Simulation summary

According to r2SCAN molecular dynamics, the recoil ejection of OH from the surface of α-cristobalite SiO2(101) with 2.4 –O–Si(CH₃)₃ and 2.4 OH per nm² (7.402 eV center-of-mass recoil of OH along the outward normal, with its O atom 4.38 Å below the highest atom and 1 O-Si bond to the substrate, cell area 1.63 nm², T = 0 K, one trajectory) has a force pulling the OH back (at 87.02 fs) of 0.15 eV/Å, a force pulling the OH back (at 109.52 fs) of 0.03 eV/Å, a force pulling the OH back (at 130.52 fs) of 0.02 eV/Å, a force pulling the OH back (at 153.02 fs) of -0.02 eV/Å, a force pulling the OH back (at 175.52 fs) of 0.04 eV/Å and a force pulling the OH back (at 198.02 fs) of 0.06 eV/Å.